Within GGA-PBEsol, a (101)-oriented surface of PtTa2 (I4/mmm, No. 139) (thickness t = 13.7 Å) is found to have a computed band gap of 0.00 eV.

Al5As4GaN2 (Cm, No. 8) was studied in r2SCAN meta-GGA, where its computed band gap equals 0.00 eV.

A (10-10)-oriented surface of beta-N3Na (thickness t = 8.4 Å) was studied in HSE12s, where its computed band gap equals 2.92 eV.

Within r2SCAN+D3(BJ)-ATM, MoNTi (P4/nmm, No. 129) is found to have a computed band gap of 0.00 eV.

A nanosheet of AlNaP2Se6 (C2, No. 5) (2-layer) was studied in DFT-LDA, where its computed band gap equals 1.96 eV.

The (110) surface of HgTl (Pm-3m) (5.3 Å film) was studied in LDA (VWN), where its computed band gap equals 0.00 eV.

A slab cut parallel to the (001) plane of Mo4Ta3 (parent-cubic {100} orientation, thickness of about 11 Å, with replacement of the outermost molybdenum by niobium) was studied in r2SCAN meta-GGA, where its computed band gap equals 0.00 eV.

Within DFT-LDA, a (11-20)-oriented surface of AgSbSn2 (R-3m, No. 166) (thickness t = 6.3 Å) is found to have a computed band gap of 0.00 eV.

A (010)-oriented surface of In2IrLa (Cmcm, No. 63) (thickness t = 15.3 Å) was studied in HSE06 hybrid DFT, where its computed band gap equals 0.00 eV.

AsCuOTh (P4/nmm, No. 129) was studied in GGA-PBEsol, where its computed band gap equals 0.00 eV.

Within HSE06 hybrid DFT, As2FeHf4Zr2 (Amm2, No. 38) is found to have a computed band gap of 0.00 eV.

Within r2SCAN+D3(BJ)-ATM, a (010)-oriented surface of Al2InN5Sc2 (Imm2, No. 44) (thickness t = 8.8 Å) is found to have a computed band gap of 1.97 eV.

The (110) surface of Ti2Pd3Ag (P4/mmm) (8.0 Å film) was studied in HSE06 hybrid DFT, where its computed band gap equals 0.00 eV.

O4ScTa (P2/m, No. 10) was studied in HISS+SOC, where its computed band gap equals 5.78 eV.

Ge7Si (Cm, No. 8) was studied in r2SCAN meta-GGA, where its computed band gap equals 0.19 eV.

A (001)-oriented surface of NiPd2 (I4/mmm, No. 139) (thickness t = 16.3 Å) was studied in HSE06 hybrid DFT, where its computed band gap equals 0.00 eV.

Br3CsPd (C2/m, No. 12) was studied in HSE06 hybrid DFT, where its computed band gap equals 2.70 eV.

Within r2SCAN+SOC, Mo3Nb3W2 (P-1, No. 2) is found to have a computed band gap of 0.00 eV.

Within sX-LDA, the (11-20) surface of In2Al3P4Sb (R3m) (4.1 Å film) is found to have a computed band gap of 2.26 eV.

Within HSE06 hybrid DFT, the (010) surface of ThTlTe2Br (P21/m) (6.7 Å film) is found to have a computed band gap of 1.89 eV.

Within HSE06 hybrid DFT, Al5Co4Ir (P4/mmm, No. 123) is found to have a computed band gap of 0.00 eV.

Within HSE06 hybrid DFT, CaMgMo2O8 (P2) is found to have a computed band gap of 4.11 eV.

Within HSE06 hybrid DFT, a (11-20)-oriented surface of AgLa2Si3 (P-6m2, No. 187) (thickness t = 6.3 Å) is found to have a computed band gap of 0.00 eV.

BaSrBi4O12 (C2/m) was studied in r2SCANh, where its computed band gap equals 2.52 eV.

A nanosheet of Br6Li2Pd (P-31m, No. 162) (2-layer) was studied in HSEsol, where its computed band gap equals 2.23 eV.

The (001) surface of Ti2TaW2Mo4 (C2/m) (20.1 Å film) was studied in EV93, where its computed band gap equals 0.00 eV.

A (010)-oriented surface of AgCaSr (C2/m, No. 12) (thickness t = 8.7 Å) was studied in HSE06 hybrid DFT, where its computed band gap equals 0.00 eV.

Within GGA-PBEsol, the (100) surface of CoGa2 (I4/mmm) (5.9 Å film) is found to have a computed band gap of 0.00 eV.

A (110)-oriented surface of BCsH4 (F-43m, No. 216) (thickness t = 12.8 Å) was studied in HISS, where its computed band gap equals 6.75 eV.

Within DFT-LDA, SnTe4Zr (Cmc2_1, No. 36) (remark: doubtful: the gap is so narrow that the bands may be crossed or inverted) is found to have a computed band gap of 0.09 eV.

Within vdW-DF-cx, the (110) surface of MoRh2Al (P4/mmm) (7.9 Å film) is found to have a computed band gap of 0.00 eV.

Within PBE0-1/3, MgCd2S2Se (Cm) is found to have a computed band gap of 3.88 eV.